First-principles data

Q: What does rev-vdW-DF2 give for a (100) slab of orthorhombic W₅Ag₃ (space group Immm, orthorhombic) (8.3 Å thin film)?
A: The D(E) averaged from about 0.2 eV below to about 0.2 eV above E_F is 0.828 states/eV per atom.

Q: What does HSE06 give for a (100) film of CsBi₂F₇ (thickness t ≈ 7 Å (ordered-cell indices), Br substitution at the outermost F sites)?
A: The VBM depth below vacuum is 7.9 eV.

Task: estimate the PBEsol result for a neutral vanadium antisite on the Cr site in rhombohedral V₂CrGaO₆ (space group R3, rhombohedral) (40-atom host supercell, chemical potentials taken from the elemental phases) (remark: doubtful).
Answer: defect formation enthalpy ΔH_f -0.7 eV

Task: estimate the r²SCAN+rVV10 result for a Ni substitutional on Pd (4-fold site) in orthorhombic Sr₂Pd₃ZnSi₄ (space group C222, orthorhombic) (1/9 substitution).
Answer: D(E) averaged from about 0.4 eV below to about 0.4 eV above E_F 0.392 states/eV per atom

Q: What does optB88-vdW give for a Mn substitutional on Fe in tetragonal FeGa₃ (iron trigallide) (space group P4₂/mnm, tetragonal) (1/8 substitution)?
A: The calculated HOMO-LUMO energy gap ΔE_HL is 0.000 eV.

Q: What does HSE06 give for Sr3Cu2Ge3 (space group Cmcm) (remark: doubtful: it includes the strain energy of another functional's geometry)?
A: The ΔE_f is -0.5 eV atom⁻¹.

Q: What does PBEsol+U give for Zn3As2O8 (space group P-1)?
A: The transverse elastic wave velocity in the polycrystal is 2.528 km/s and the Debye temperature Θ_D from the average sound velocity is 365.9 K.

Task: estimate the HSE06 result for monoclinic La₄LuScO₉ (space group Cm, monoclinic).
Answer: calculated largest energy gap near the Fermi level 5.177 eV and calculated HOMO-LUMO energy gap ΔE_HL 5.177 eV

Task: estimate the HSE06+D3(BJ) result for a sheet of monoclinic Hf₂VSe₃Te₃ (space group Cm, monoclinic) (2 layers thick) (remark: doubtful: this k-mesh is coarse for a metal).
Answer: vacuum work function 5.6 eV

Q: What does LAK give for a Pt substitutional on Ti in L12 TiPd₃ (1/8 substitution) (remark: doubtful: it includes the strain energy of another functional's geometry)?
A: The ΔE_sub is 1.4 eV.

Task: estimate the r²SCAN+rVV10 result for a neutral Pd antisite on the S site (site 2 of 3) in monoclinic PdNb₂S₆ (space group C2/m, monoclinic) (cell size N_atoms = 27).
Answer: D(E) averaged from about 0.4 eV below to about 0.4 eV above E_F 0.150 states/eV per atom

Task: estimate the HSEsol result for tetragonal MnRh₂Al₃ (space group P4/mmm, tetragonal).
Answer: net magnetization 0.5 μ_B/atom

Q: What does PBEsol give for the neutral F interstitial in cubic CuInAl₄O₈ (space group F4̄3m, cubic) (cell size N_atoms = 28)?
A: The calculated largest energy gap near the Fermi level is 0.724 eV and the calculated HOMO-LUMO energy gap ΔE_HL is 0.023 eV.

Q: What does TASK give for orthorhombic ZrPt₄Pd (space group Cmcm, orthorhombic)?
A: The D(E) averaged from about 0.4 eV below to about 0.4 eV above E_F is 0.545 states/eV per atom.

Task: estimate the OFR2 result for a Pb substitutional on In in monoclinic Ti₃InN (space group C2/m, monoclinic) (1/6 substitution) (remark: doubtful: it includes the strain energy of another functional's geometry).
Answer: ΔE_sub 0.4 eV

Task: estimate the HSE06 result for the (110) surface of B2NP (space group Pmc21) (7.5 Å film).
Answer: surface energy 0.5 J/m²

Q: What does PBEsol give for a (001) film of AuAg₄ (approximately 10 Å thick, {100} in cubic notation, with palladium replacing the outermost silver)?
A: The vacuum work function is 5.2 eV.

Q: What does HSEsol give for a (112̄0) slab of hexagonal TiCuAl (space group P6̄m2, hexagonal) (10.5 Å thin film)?
A: The calculated band gap is 0.0 eV.

Q: What does AM05 give for tetragonal ScNbGe (space group P4/nmm, tetragonal) (remark: without LO-TO splitting)?
A: The ω_max(Γ) is 279 cm^-1.

Q: What does r2SCAN give for a Se substitutional on Cl (site 1 of 2) in rhombohedral KNa₂YCl₆ (space group R3, rhombohedral) (1/18 substitution)?
A: The total spin magnetic moment of the cell is 1 μB and the maximum atom-resolved spin moment is 0.707 μB.

Task: estimate the r²SCAN0 result for Sb substituting for Ca in Ca4Al6O13 (space group I-43m) (1 in 8).
Answer: calculated largest energy gap near the Fermi level 2.685 eV, calculated HOMO-LUMO energy gap ΔE_HL 0.000 eV, total spin magnetic moment of the cell 1 μB and maximum atom-resolved spin moment 0.507 μB

Task: estimate the r2SCAN result for hexagonal Mg₂RuSn (space group P6₃/mmc, hexagonal).
Answer: D(E) averaged from about 0.2 eV below to about 0.2 eV above E_F 0.565 states/eV per atom

Q: What does rVV10 give for a Cu substitutional on Co in cubic TaRhCo₄ (space group F4̄3m, cubic) (1/16 substitution)?
A: The D(E) averaged from about 0.4 eV below to about 0.4 eV above E_F is 1.332 states/eV per atom, the degree of spin polarisation around E_F is -53.48 %, the total spin magnetic moment of the cell is 20.84 μB and the maximum atom-resolved spin moment is 1.423 μB.

Task: estimate the PBEsol result for a Ni substitutional on Co (11-fold site) in hexagonal MnCo₆P₄ (space group P6̄m2, hexagonal) (8.33% Ni doping).
Answer: D(E) averaged from about 0.4 eV below to about 0.4 eV above E_F 0.592 states/eV per atom, degree of spin polarisation around E_F -29.40 %, total spin magnetic moment of the cell 8.031 μB and maximum atom-resolved spin moment 3.502 μB